Simulation summary

LDA gives orthorhombic Sn$_{3}$ZnO$_{4}$ (Pmm2) (Pmm2-ordered, unlike-pair fraction 45%) a ΔE relative to the Pmm2 ordered structure (35% unlike pairs) of 0.000 meV/atom.